First-principles data

formula	system	method	remark	result
aminated monoclinic HfO2(001), with 3.8 bridging NH2 and 3.8 bridging OH per nm², then modified (added HCl: 1.9 per nm²)	recoil ejection of HfCl from the surface, kick along the outward normal to the group HfCl as a whole with ligands that it shared with its neighbours, which has 6 Hf-O and 1 Cl-Hf bonds to the surface and whose Hf lies 3.18 Å below the highest atom, 1.06 nm² cell at 0 K	HSE06 on r2SCAN geometries	not checked against measurements	frozen-atom removal energy (to take neutral HfCl far away with every atom frozen) 22.25 eV
HF-modified H-Si(111) (originally one H on each top Si, 2.6 HF/nm² added)	recoil ejection of Si2HF3 from the surface, kick along the outward normal to the group Si2HF3 as a whole, which has 2 Si-Si bonds to the surface and whose Si lies 2.96 Å below the highest atom, 1.15 nm² cell at 0 K	r2SCAN+rVV10 on r2SCAN geometries	the same calculation in r2SCAN missed its lab check on differences between elements' cohesive energies	frozen-atom removal energy (to take neutral Si2HF3 far away with every atom frozen) 5.38 eV